First-principles data

We ran r2SCAN meta-GGA on MgAgIn in F-43m, no. 216 and found that its E_f is -0.1 eV atom⁻¹. When RbNa2SbO4 in I-42m, no. 121 is calculated with DFT (PBEsol), the E_f is -1.6 eV atom⁻¹. We ran PET-OMat-S (machine-learned potential) on HfPdCuIn in F-43m and found that its E_f is -0.4 eV atom⁻¹. We ran MACE-MPA-0 (machine-learned potential) on MoWIrNi in Fmmm, no. 69 and found that its E_f is -0.1 eV atom⁻¹. We ran AM05 on Cs4Cu3Ag in Pmm2, no. 25 and found that its E_f is 0.3 eV atom⁻¹. We ran HSE06 hybrid DFT on Ta2Nb3Bi in Amm2 and found that its E_f is 0.0 eV atom⁻¹. We ran optPBE-vdW on TiSnS2Te2 in P3m1, no. 156 and found that its E_f is -0.6 eV atom⁻¹. When Mg6ZnO7 in I4/mmm is calculated with DFT (PBEsol), the E_f is -2.6 eV atom⁻¹. We ran rSCAN on IrCu2Al4 in Cmmm, no. 65 (remark: doubtful: it includes the strain energy of another functional's geometry) and found that its E_f is -0.5 eV atom⁻¹. When MgNi2In in P6_3/mmc, no. 194 is calculated with PET-OMat-S (machine-learned potential), the E_f is -0.2 eV atom⁻¹. When Ga2SeSTe in Cc, no. 9 is calculated with DFT-LDA, the E_f is -0.6 eV atom⁻¹. We ran DFT (PBEsol) on YZrB4 in Immm and found that its E_f is -0.8 eV atom⁻¹. When SrScIr4 in F-43m, no. 216 is calculated with RPA@r2SCAN (remark: doubtful: it includes the strain energy of another functional's geometry), the E_f is -0.4 eV atom⁻¹. When Rh2GaGe in Fm-3m is calculated with HSE06 hybrid DFT, the E_f is -0.7 eV atom⁻¹. We ran HSE06 hybrid DFT on Ti2CP in P63/mmc and found that its E_f is -1.2 eV atom⁻¹. We ran DFT (PBEsol) on Mg4AuTl in I422, no. 97 and found that its E_f is -0.2 eV atom⁻¹. We ran MACE-MPA-0 (machine-learned potential) on MgSn2BiAs in Cmc21 and found that its E_f is -0.1 eV atom⁻¹. We ran MS-B86bl on MgZr6Sn in P-6m2, no. 187 and found that its E_f is -0.2 eV atom⁻¹. When Li2TaNbO4 in P-6m2, no. 187 (SL with (m, n) = (1, 1)) is calculated with r2SCAN meta-GGA, the E_f is -2.6 eV atom⁻¹. We ran r2SCAN meta-GGA on Sr2AuN in R-3m, no. 166 and found that its E_f is -0.8 eV atom⁻¹. We ran N12 on In2Ga2AsP3 in Pmm2 and found that its E_f is -0.3 eV atom⁻¹. We ran r2SCAN-L on Ba2RuRhGe2 in P-4m2 (remark: doubtful: it includes the strain energy of another functional's geometry) and found that its E_f is -0.6 eV atom⁻¹. When ordered Sn0.2Ge0.7Si0.1 in Cm, no. 8 is calculated with HSE06 hybrid DFT, the E_f is 0.0 eV atom⁻¹. We ran DFT (PBEsol) on AgCd2AlSe4 in I-42m, no. 121 and found that its E_f is -0.6 eV atom⁻¹.